Within RPBE//rev-vdW-DF2, *TaF₅ + *SiH₃ → *TaF₄ + *SiH₃F on Si-terminated TaSi₂(10-12) (remark: this method puts whole depositions too far uphill) is found to have a ΔE of reaction with adsorbates at infinite separation of -0.25 eV.
Within r2SCAN+rVV10, the reaction BCl3(g) + H* → BCl2* + HCl(g) (exchange with a surface group; the two bonds swap partners) at a surface Si atom on H-covered Si(001)-2×1 (surface cell area 2.36 nm²) is found to have a zero-point correction to E_a from the adsorbed state of -0.07 eV, a zero-point vibrational energy (ZPVE) correction to the TS energy, relative to the separated reactants of -0.06 eV, a ΔZPE_ads before reaction of 0.01 eV and a difference in zero-point energy between the separated products and the separated reactants (products minus reactants) of -0.05 eV.
A C atom (in C5H2F6O2; bonded to H and 2 C) of reacted hexafluoroacetylacetone (enol) (turned into C6H5F6O2 (with CH3 from the slab, on Si)) on (101) face of alpha-cristobalite SiO₂ with 2.4 O-bound trimethylsilyl groups and 2.4 OH groups per square nanometre (surface concentration Γ = 0.61 nm⁻²) was studied in PBEsol ΔSCF on r2SCAN+rVV10 geometries (remark: its lab check passed, but had no case like this; one of several forms of this termination; other products may be lower), where its C 1s XPS binding energy referred to the vacuum level of the surface before adsorption and calibrated to a single measured peak equals 289.56 eV.
Within optB88-vdW//rev-vdW-DF2, dissociation of adsorbed SiIOC(CH₃)(CHC(CH₃)(O)) into adsorbed acetylacetonate (acac) and adsorbed SiI on the Co/Si-terminated (100) surface of CoSi (acac: acetylacetonate) (remark: the same calculation in rev-vdW-DF2 missed its lab check; close to its periodic image, so may depend on the cell's size; the saddle has no imaginary mode on a rigid slab; the barrier may be too low, as DFT didn't follow the whole path) is found to have a forward barrier E_a,fwd, referenced to the adsorbed reactant of 0.93 eV.
Within HSE06 ΔSCF on r2SCAN geometries, an O atom (of a hydroxyl; neighbours Zn at 1.99 Å (which has 4 O), Zn at 2.07 Å (4 O), Zn at 2.08 Å (5 O); H at 0.988 Å; 0.99 Å from the defect) at interstitial H (charge -1; as a hydroxyl; nearest metals Zn at 2.3 Å, Zn at 2.6 Å, Zn at 2.6 Å, In at 2.7 Å and Zn at 2.9 Å) in non-crystalline InGaZnO₄ formed by cooling at 3 kelvin per picosecond (remark: a learned potential made the glass; metals trap two of the electrons, and in HSE06 such forms are almost never as stable as charge +1; includes a lasting rearrangement of the glass; without the cell's charged background, about 0.2 eV higher per unit of positive charge) is found to have an O 1s core-level binding energy shift relative to the O average in the defect-free film of 1.74 eV.
Within r²SCAN, a complex of a hydrogen interstitial and phosphorus at the silicon position (Hᵢ–P_{Si}) in 4H-SiC (4H polytype, charge 0, Cs symmetry, local vibrational mode: the 4th highest of 5, mostly of atoms other than the defect's H and P, in a phonon gap) (remark: its lab check passed, but had no case like this) is found to have a harmonic vibrational wavenumber of 721 cm⁻¹ and an ω_harm (one ¹²C → ¹³C, 1.84 Å from defect P) of 705 cm⁻¹.
a wurtzite-type Al₀.₆₇Sc₀.₃₃N(0001) capacitor with Nb-terminated NbN(111) electrodes at zero bias (film thickness 8 cation planes, less abundant cation ordered in zigzag chains, rock-salt-structured NbN strained in-plane to match the film, atomically sharp interfaces, single-domain state) was studied in PBEsol with a finer k-mesh on r2SCAN+rVV10 geometries (remark: the same calculation in r2SCAN+rVV10 missed its lab check; the electrode is strained by up to 5.0%; a band edge may be pinned at the Fermi level; includes any change in the interface's bonding), where its change in electron barrier height on polarisation reversal (pointing away from the electrode minus towards it) equals 0.57 eV.
Within B2GP-PLYP-D3(BJ)//ωB97X-D3(BJ), the gas-phase dissociative electron attachment e⁻ + ReO2Me → Re(O)Me⁻ + O (remark: not checked against measurements; a ground state's spin is unsure) is found to have a thermochemical threshold at 0 K of 6.11 eV.
Within B2GP-PLYP-D3(BJ)//ωB97X-D3(BJ), the gas-phase dissociative electron attachment e⁻ + AlH(OMe)2 → AlH(OMe)⁻ + OCH3 (remark: not checked against measurements) is found to have a thermochemical threshold at 0 K of 3.93 eV.
Within r2SCAN+rVV10, Ru(0001)-supported Nb4 cluster (lowest-energy 3D or upright configuration) is found to have a r_min(Nb-Nb) within the cluster of 2.45 Å, a d_min to surface Ru of 2.50 Å, a net Bader charge of the cluster of 1.95 e, a sum of the Hirshfeld spin moments of the cluster atoms of 0.0 Bohr magnetons and an adhesion energy relative to the free cluster frozen in its supported geometry (positive = bound) of 14.58 eV.
The recoil ejection of Mo from the surface of bare Mo(211) (kick along the outward normal to the Mo atom, which has 8 Mo-Mo bonds to the surface and is outermost, 0.97 nm² cell at 0 K) was studied in r²SCAN (remark: this method missed its lab check on differences between elements' cohesive energies), where its frozen-geometry removal energy E_rem of neutral Mo equals 6.85 eV.
bilayer α-In₂Se₃ with oppositely polarized layers (tetrahedral sides inward) sliding from AcBbA BcCaB into AcBbA CaAbC registry (-4% equibiaxial strain, bottom-up stacking notation, uppercase anions) was studied in rev-vdW-DF2 (remark: not checked against measurements; a layer's own planes slip at some shifts, so it may keep its form only by symmetry), where its in-plane lattice parameter a constrained to the monolayer value with the stated strain applied equals 3.894 Å, its change in the electrostatic potential jump, upper minus lower vacuum equals 33.5 mV and its half the magnitude of the change in 2D out-of-plane polarization on switching equals 0.148 pC/m.
Within PBEsol, Er-doped zinc-blende AlN (50% of cations replaced) (zero stress, one Al₂₄Er₂₄N₄₈ special quasirandom structure (SQS)) (remark: not checked against measurements) is found to have a lattice constant a of 4.770 Å.
solid In(C13H20N2O2)Cl (C13H20N2O2 has SMILES CC([O-])=CC(C)=NCCCN=C(C)C=C(C)[O-]) (molecular crystal, space group P-1, 4 formula units per primitive cell) was studied in r2SCAN-D4//rev-vdW-DF2 (remark: the same calculation in rev-vdW-DF2 missed its lab check on differences between like compounds), where its electronic energy change on sublimation (no vibrational terms) equals 144.7 kJ/mol, its ΔH_subl at 298 K (est., static energy less 2RT) equals 139.7 kJ/mol and its DFT-D4 dispersion term in the electronic sublimation energy equals 76.5 kJ/mol.
The reaction Al(C2H5)* + F* + Zn(C2H5)2(g) → Al(C2H5)2* + ZnF(C2H5)(g) at a top Al atom (originally bonded to 5 F) on a-AlF₃ (surface unit cell of 1.39 nm²) was studied in ωB97M-V//r2SCAN+rVV10 (remark: not checked against measurements; a state may be metastable; one site of one small amorphous model), where its ligand uptake energy (negative = exothermic) equals 1.84 eV.
the reaction TiNF3* + H* → TiNF2* + HF* on N/Ti-terminated TiN(100) was studied in rev-vdW-DF2 (remark: freeing the products takes more than this barrier; a reactant or product has no intact minimum), where its Ti-F bond length in the transition state (breaking bond) equals 3.58 Å, its transition-state F–H distance for the bond being formed equals 0.99 Å, its TS imaginary mode frequency with a frozen slab (absolute value) equals 68 cm⁻¹, its q_ads(TS), net Bader charge equals -0.88 e and its ZPE correction to E_a,fwd equals 0.08 eV.
Within r2SCAN on HSE06 geometries, aluminum at the germanium position (AlGe) in argutite (GeO₂) (charge 0, spin 1/2, about Cs symmetry, nucleus: O with 1 Al at 1.97 Å and 2 Ge at 1.98 to 2.02 Å, with the most spin) is found to have an oxygen-17 quadrupole coupling constant (QCC) of -3.12 MHz and a site spin magnetisation (Voronoi-cell integration) of 0.451 electrons.
a Pca2_1 Hf₀.₅Zr₀.₅O₂ (111) slab in vacuum (5 cation layers) (polar axis c, Hf and Zr in alternate planes, at +1.5% biaxial strain, with 1 × (OH⁻ added on the positive face and H⁺ added on the negative face) per 47 Å² cell) was studied in r2SCAN+rVV10 (remark: not checked against measurements), where its E_surf (mean of both faces, relative to the equally strained crystal and free H2O at 0 K) equals 1.31 J m-2, its energy relative to the bulk monoclinic (P21/c) phase without strain and free H2O at 0 K equals 437.5 meV per cation, its bulk energy difference ΔE (equally strained parent crystal minus unstrained monoclinic P21/c) equals 55.6 meV per cation and its adsorption energy ΔE_ads of H₂O on the bare slab, normalized per pair of surface charges added (negative if stabilizing) equals -2.195 eV.
Pca2₁ Hf₀.₅Zr₀.₅O₂ with 3.12% Al on cation sites and 1.56% F on anion sites (fully relaxed (zero stress), one Zr₁₆Hf₁₅AlO₆₃F SQS realization, single ferroelectric domain, Voigt axes 1 ∥ long lattice vector and 3 ∥ P counted from fluorite) was studied in r2SCAN+rVV10 (remark: not checked against measurements), where its C44 equals 90 GPa, its C55 equals 88 GPa and its C66 equals 125 GPa.
Within HSE06 (relaxed in HSE06), interstitial F in amorphous In-Ga-Zn oxide (In:Ga:Zn = 4:1:1) (at a site where it rests at charge -1 as a fluoride ion, with F bonded to In at 2.19 Å, In at 2.25 Å, Fermi level at the conduction band minimum, against ½F2) (remark: a learned potential made the glass; not checked against measurements; one site in one model; includes a lasting rearrangement of the glass) is found to have a charged-state formation energy (q = -1) of -2.79 eV.
the gas-phase ion-pair formation e⁻ + Si(SiMe3)F2 → SiF2⁻ + SiMe3⁺ + e⁻ was studied in CCSD(T)//ωB97X-D3(BJ) (remark: not checked against measurements), where its thermochemical threshold at 0 K equals 7.36 eV.
Within r²SCAN, substitutional hydrogen on an oxygen site, H_O, in amorphous indium gallium zinc oxide (In:Ga:Zn = 2:3:1) (H bound to a pair of Ga atoms at distances of 1.62 and 1.98 Å, q = 0, no O closer to H than the one at 2.58 Å) (remark: a learned potential made the glass) is found to have a net Bader charge of H of -0.48 e.
The etch step *OH + *OH → *O + H2O(g) (H2O forming from OH and a neighbouring OH; once the site has reacted with 2 HBr) on (001)-oriented tetragonal SrTiO₃ with a clean SrO-terminated surface (surface unit cell of 1.21 nm²) was studied in HSE06-D3(BJ)//r2SCAN+rVV10 (remark: not checked against measurements; a higher saddle may lie on the way; the initial surface may have a lower form; the product is barely a minimum; the saddle covers only a later part of the step; the saddle covers only part of the step), where its barrier for the reverse step, starting from the adsorbed products equals 0.02 eV.
the short-circuited Ru(0001)/Pca2_1-Hf₀.₅Zr₀.₅O₂(111)/Ru(0001) heterostructure (8 cation planes thick, ordered alloy, hcp Ru strained to fit the film, abrupt single-domain model, polarization counted from cubic fluorite, at the interface that the polarization points toward) was studied in r2SCAN+rVV10 (remark: not checked against measurements), where its number of contacts from film O to electrode Ru, normalized by interface area equals 6.6 per nm², its closest O(film)···Ru(electrode) contact equals 2.04 Å, its ⟨d⟩ of O(film)–Ru(electrode) contacts equals 2.09 Å, its number of contacts from film Zr to electrode Ru, normalized by interface area equals 17.7 per nm², its closest Zr(film)···Ru(electrode) contact equals 2.95 Å and its ⟨d⟩ of Zr(film)–Ru(electrode) contacts equals 3.40 Å.